Simulation summary

compound & case & method & remark & change in the ferromagnetic slab's spin moment on coating [μB per molecule] \\
\hline
bare Co(0001) & ordered monolayer of the phosphonic acid C11H23O3P (R-PO(OH)2 → RPO3H* + ½ H2, R = undec-10-enyl), 3.81 molecules per nm², 1 per cell & rev-vdW-DF2 & not checked against measurements; uncertain by about 0.2 μB & 0.0 \\